| formula | symmetry | case | theory | remark | result |
|---|---|---|---|---|---|
| the gas-phase ion-pair formation e⁻ + Ru(CO)4(PH3) → Ru(CO)4⁻ + PH3⁺ + e⁻ | - | - | PBE0-D3(BJ)//ωB97X-D3(BJ) | not checked against measurements | minimum energy thermochemically required for the reaction at 0 K 9.08 eV |
| Ge | Fd-3m | Bi on Ge's site at the 30° Shockley partial, Burgers vector 1/6⟨112⟩, line along ⟨110⟩, glide plane (111), core structure: glide set, with its core atoms paired along the line, one defect per 16.1 Å of line | r²SCAN | - | distance between bismuth and its closest atom in the bulk, charge +1 2.7 Å; Löwdin charge of Bi in the bulk, charge state +1 0.35 e |
| gaseous Zr(OH)3 | - | name: trihydroxozirconium | CCSD(T)//ωB97X-D3(BJ) | not checked against measurements | VIE 6.56 eV; IP_ad 6.40 eV; EA_v 0.29 eV; EA_ad 0.38 eV; VDE of the anion 0.89 eV |
| Hf0.5Zr0.5O2:Ga (Pca2₁, 12.5% cation-site substitution, 3.12% of O sites vacant for charge balance) | - | (111) film at +2% biaxial strain, one quasi-random Hf14Zr14Ga4O62 cell | PBEsol | not checked against measurements; the polar phase is strongly distorted | lattice parameter a 5.269 Å; cell parameter b 5.034 Å; lattice constant c 5.113 Å |
| Ta2C | P-3m1, #164 | Al_i diffusion | r²SCAN | - | aluminum Bader net charge in the minimum-energy state 0.17 e; local magnetic moment on Al in the most stable configuration 0.0 Bohr magnetons; ground-state relaxation volume 17.8 Å³; shortest Al–Ta interatomic distance in the most stable configuration 2.37 Å; shortest Al–C interatomic distance in the most stable configuration 2.50 Å |
| Si(100)-(2×1), with one H on each dimer atom | - | C atom (in C2H6N; bonded to 3 H and N; one of 2 alike) of reacted Sn(NMe2)4 (split into C6H18N3Sn (on Si) and C2H6N (on Si)), coverage 0.85 per nm² | r2SCAN ΔSCF on r2SCAN+rVV10 geometries | not checked against measurements; other products may be lower | C 1s core-level shift (CLS) referenced to C with 3 H and one N as bonded neighbors in the isolated Sn(NMe2)4 molecule -1.17 eV; initial-state C 1s binding-energy shift vs. C bound to 3 H and N in gas-phase TDMASn 0.41 eV; final-state (screening) part of the C 1s shift (relative to C bonded to 3 H and N in gaseous Sn(NMe2)4) -1.58 eV |
| 2H-MoS2 | P63/mmc, #194 | (N_S + V_S) complex, 2H polytype, at the measured lattice, charge +1, atom: S with 3 Mo at 2.37 to 2.42 Å, 3.3 Å from the defect | PBEsol ΔSCF on r2SCAN geometries | such values missed their lab check, which had only other elements; less sure, as charge may have moved towards the hole | S 2p XPS chemical shift relative to the defect-free host 0.44 eV |
| gas-phase dissociative ionization e⁻ + WMe5 → WMe4 + CH3⁺ + 2 e⁻ | - | - | ωB97M-V//ωB97X-D3(BJ) | not checked against measurements | minimum energy thermochemically required for the reaction at 0 K 11.43 eV |
| dhcp La | P63/mmc, #194 | r2SCAN structure | LAK | the structure isn't fully relaxed; the lattice has imaginary phonons at 295 K in one or more functionals | G/A (ballistic) across (0001) 0.622 ×10¹⁵ S/m²; G/A (ballistic) across (10-10) 0.543 ×10¹⁵ S/m²; G/A (ballistic) across (11-20) 0.546 ×10¹⁵ S/m²; G/A (ballistic) across (10-11) 0.558 ×10¹⁵ S/m² |
| amorphous SiO2 with 4.1×10¹⁴ OH/cm² | - | reaction O-H* + RuO4 → O-RuO3(OH)* at a full inhibitor layer of CF3COOH (bound by CF3COOH + OH* → C2O2F3* + H2O; 3.4 per nm²), less one molecule per cell,, 1.45 nm² cell, gas at 10 Pa | transition-state theory on r2SCAN+rVV10 | not checked against measurements; one patch of a glass that a learned potential made; the slab has a lower form; with estimated vibrations | Arrhenius parameter Ea for the rate constant from the adsorbed state at 250 °C 1.14 eV; base-10 logarithm of the Arrhenius A factor for reaction from the adsorbed precursor state in s⁻¹ at 250 °C 11.2; log10 of the first-order rate constant for reaction of the adsorbed species, in s⁻¹, at 250 °C 0.2; base-10 logarithm of the reverse rate coefficient in s⁻¹ at 250 °C 11.6; log10(forward TOF / s⁻¹) at 250 °C, without the back reaction -7.0 |
| anatase TiO2 supercell of 8 formula units with 1 Zn and 1 W substituting for Ti | - | lowest arrangement found, stress-free, space group P-42m, the ideal anatase cell's axes a ≤ b, single domain at 0 K and fixed strain | PBEsol | the same calculation in r2SCAN+rVV10 missed its lab check | large-signal permittivity along b over ±1 MV/cm 52.8; electric-field-induced polarisation in the b direction under 1 MV/cm 4.58 μC/cm2; stored energy density at 1 MV/cm along the b axis 2.26 J/cm³ |
| CO* on the N-terminated ε-TaN(10-11) surface | - | - | rev-vdW-DF2 | - | closest C(ads)–Ta(surf) contact 2.05 Å; closest O(ads)–Ta(surf) contact 2.15 Å; intramolecular C–O bond length of the adsorbed species 1.35 Å |
| polar orthorhombic (Pca21) HfO2 with Ce on 6.25% of the cation sites | - | (111) film at +3% biaxial strain, one quasi-random Hf30Ce2O64 cell, uniform polarization reversal with the polar and spacer layers swapping roles | PBEsol | the same calculation in r2SCAN+rVV10 missed its lab check; real films switch at far lower fields | ideal coercive field from the steepest point of the switching energy profile, forward 11.3 MV/cm; backward-switching intrinsic Ec, from the steepest gradient of the energy–polarization path 11.1 MV/cm |
| gaseous ReO | - | name: rhenium monoxide | ωB97X-D3(BJ) | a ground state's spin is unsure; lacks the spin-orbit correction | Hirshfeld charge on Re 0.27 e; Hirshfeld charge on O -0.27 e; spin population (Hirshfeld) of the rhenium atom 2.89; spin population (Hirshfeld) of the oxygen atom 0.11 |
| brookite TiO2 with 3 Ge for Ti in 8 formula units | - | one quasi-random cell, stress-free, space group P1 | r2SCAN+rVV10 | not checked against measurements; the brookite cell's phonons weren't tested | shortest unit-cell edge 5.104 Å; second-longest lattice constant 5.362 Å; longest unit-cell edge 9.025 Å; cell volume divided by the number of formula units 30.87 Å³; maximum ionic displacement relative to the ideal sites 0.12 Å |
| the reaction Nb(CH3)3Cl2(g) + 19/2 SiHCl3(g) → NbSi2(s) + 3 SiCl3CH3(g) + 9/2 SiCl4(g) + 3 H2(g) + 7/2 HCl(g) | - | - | ωB97M-V with measured sublimation enthalpies and rev-vdW-DF2's formation energy of the solid | this method missed its lab check | ΔrH(298 K) -2.65 eV |
| clean Si(001)-2×1, with one P atom just under the site | - | reaction SiH4(g) → SiH3* + H* (dissociative adsorption) at the two atoms of one dimer (bare Si and bare Si), 2.36 nm² cell | transition-state theory on HSE06-D3(BJ)//r2SCAN+rVV10 | r2SCAN+rVV10 missed its lab check on barriers; its electronic state is in doubt | log10 r (r in s⁻¹ per free site), from the gas phase at 1 Torr and 400 °C 4.2; log10 r (r in s⁻¹ per free site), from the gas phase at 1 Torr and 600 °C 3.9; log10 r (r in s⁻¹ per free site), from the gas phase at 1 Torr and 800 °C 3.8; log10 r (r in s⁻¹ per free site), from the gas phase at 1 Torr and 1000 °C 3.7; log10 k (s⁻¹) for barrier crossing from the adsorbed state, 400 °C 10.3; log10 k (s⁻¹) for barrier crossing from the adsorbed state, 600 °C 10.6 |
| breaking of the Si–N bond by two molecules of aqueous HF in a Si(OH)3-N(SiH3)2 cluster representing silicon nitride | - | 3 further explicit waters, etchant at 1 mol/L, its parts already together, associative path | r2SCAN-D4/SMD//B3LYP-D4 | this method missed its lab check | Gibbs energy of the fourth transition state relative to the separated reactants (Si-N breaks and 2 H transfers, 25 °C) 37.0 kJ/mol; ΔGPC relative to isolated reactants (T = 25 °C) -28.4 kJ mol⁻¹ |
| Sr2GeN2 | Cmce, #64 | r2SCAN structure, axes a < b < c | LAK + Boltzmann transport with a constant mean free path | the same calculation in r2SCAN missed its lab check; its Fermi surface is small, so slight doping could change this greatly; the mean Hall coefficient's sign depends on the scattering that is assumed; so anisotropic that a polycrystal's value can lie far from the mean | ordinary RH (B ∥ a, B → 0, 295 K) 253 ×10⁻¹⁰ m³/C; low-field ordinary Hall constant at 295 K for a field applied along the b direction (positive if hole-like) -43.7 ×10⁻¹⁰ m³/C; ordinary Hall coefficient R0 in the low-field limit (T = 295 K, H ∥ c, negative for electrons) -224 ×10⁻¹⁰ m³/C; ordinary Hall effect (OHE) coefficient averaged over orientations at 295 K (weak field, negative for electrons) -4.90 ×10⁻¹⁰ m³/C |
| aluminum on the gallium site with added fluorine near the interface of a-Al2O3 on a-InGaZnO4 | - | 0.4 Å into the amorphous InGaZnO4 from interface 1 | HSE06 | one site in one model; this method missed its lab check | isotropic HFCC (17O) of the atom with the largest spin population, charge state 0 -63.5 MHz |
| HfSiO4 | I41/amd, #141 | V_Hf, charge -1, spin 1/2, about C1 symmetry, nucleus: Si with 4 O at 1.61 to 1.69 Å, 1.69 Å from the atom with the most spin | r2SCAN on HSE06 geometries | this charge is never the stable one | Voronoi atomic spin population ρ -0.008 electrons |
| decomposition of chemisorbed or physisorbed CH2CHCHC to surface-bound CHCHCHC and H on Al/Rh-terminated RhAl(110) | - | - | r2SCAN+rVV10//rev-vdW-DF2 | the same calculation in rev-vdW-DF2 missed its lab check | forward barrier Ea,fwd, referenced to the adsorbed reactant 0.79 eV |
| (0001) facet of LaF3 | - | reaction La(OiPr)* + 2 F* → La vacancy + LaF2(OiPr)(g) at a top La atom (originally bonded to 9 F), 1.33 nm² cell | HSE06-D3(BJ)//r2SCAN+rVV10 | not checked against measurements | etch product desorption energy 6.19 eV |
| clean silicon (001) surface with a 2×1 reconstruction | - | reaction PH3(g) → PH2* + H* (dissociative adsorption; PH2 goes to the Si atom and H to the Sn atom) at the two atoms of one dimer (bare Si and bare Sn), 2.36 nm² cell | r2SCAN+rVV10 | not checked against measurements | precursor-state adsorption energy before reaction (negative = bound) -1.43 eV; ΔE_rxn from the separated reactants to the product -1.58 eV; reaction energy at the most stable site found, from separated reactants to product -1.70 eV |
| zinc-blende GaSb | F-43m, #216 | Si_Sb, charge -1, no free-carrier scattering, 1e20 defects/cm³ | r2SCAN + T-matrix and Boltzmann transport | this method missed its lab check on dopants that give free carriers; the defect's scattering is probably a little low | lattice thermal conductivity reduction at 300 K 27 %; Δ(1/κ) at 300 K 10 m K/kW |
| low-density a-InGaZnO4 (ρ = 5.53 g/cm³) | - | In atom (neighbours O at 2.10, 2.13, 2.13, 2.14 and 2.18 Å; nearest metal Zn at 2.96 Å; 5.89 Å from the defect) at an O vacancy holding one H (charge 0; as H on metal; the missing O was bonded to 2 In and 1 Ga; nearest metals Ga at 1.7 Å, In at 2.6 Å, Ga at 2.9 Å, Zn at 3.2 Å and Ga at 3.5 Å) | r²SCAN | a learned potential made the glass; it may ionize in a larger cell; this form is never the stable one in HSE06 | s-projected atomic spin population (PAW sphere) 0.008 electrons; l = 1 projected spin population in the atom's PAW augmentation sphere 0.000 electrons; on-site d spin population (PAW sphere) 0.000 electrons |
| 4-atom Mo cluster on the unpassivated (001) surface of β-Mo2N-type tetragonal W2N | - | unreacted with the surface | r2SCAN+rVV10 | this method missed its lab check; rests on an intact structure that is metastable against reacting with the surface; the slab's magnetism may be an artefact; the surface is metastable, as it has a lower form | energy of the heaped or upright form less the flat-lying form 1.70 eV |
| amorphous InGaO_x (In/Ga = 1/5) | - | O vacancy holding one H (charge 0; as H on metal; the missing O was bonded to 3 Ga; nearest metals Ga at 1.9 Å, Ga at 1.9 Å, Ga at 2.0 Å, Ga at 3.1 Å and Ga at 3.6 Å) | LAK on r2SCAN geometries | not checked against measurements; a learned potential made the glass; this form is never the stable one in HSE06 | standard deviation of the full EPR spectrum due to In, Ga and H hyperfine splittings 163.8 mT; RMS field spread σB of the whole In, Ga and H EPR hyperfine pattern about its center of gravity (largest single-nucleus contribution excluded) 8.1 mT; unpaired-spin participation ratio relative to the cell size (about 180 atoms) 0.019 |
| amorphous InZnO_x (In/Zn = 1/1) | - | In atom (bonded to 4 O; to 6 O without the defect; 2.56 Å from the defect) at an O vacancy (charge +2; the missing O was bonded to 3 In and 1 Zn; nearest metals In at 2.1 Å, Zn at 2.5 Å, In at 2.6 Å, In at 2.6 Å and In at 3.5 Å) | HSE06 on r2SCAN geometries | such values missed their lab check, which had only other elements; a learned potential made the glass; includes a lasting rearrangement of the glass | ¹¹⁵In nuclear quadrupole coupling constant (C_Q) -299 MHz |
| gaseous PO2(OH) | - | name: hydroxodioxophosphorus | CCSD(T)//ωB97X-D3(BJ) | not checked against measurements | VIE 12.56 eV; IP_ad 12.05 eV; EA_v 0.36 eV; EA_ad 1.33 eV; VDE of the anion 2.59 eV |
| amorphous GaZnO_x (Ga/Zn = 5/1) | - | O atom (bonded to 3 Ga; 2.50 Å from the defect) at an O vacancy holding two H (charge 0; as two H on metals; the missing O was bonded to 3 Ga; nearest metals Ga at 1.6 Å, Ga at 2.0 Å, Ga at 2.1 Å, Ga at 3.5 Å and Ga at 3.5 Å) | HSE06 on r2SCAN geometries | such values missed their lab check; a learned potential made the glass | ¹⁷O quadrupole coupling C_Q (eQV_zz/h) 5.73 MHz |
| h-BN (monolayer, freestanding) with Ge_B and an adjacent H adatom | - | - | HSE06 | depends on the cell's size; a lower bound, as the guest's own compounds aren't counted; not checked against measurements | formation energy when neutral (B-rich, with Ge from diamond-structure Ge and H from H2 gas) 3.54 eV; formation energy when neutral (N-rich, with Ge from diamond-structure Ge and H from H2 gas) 0.87 eV |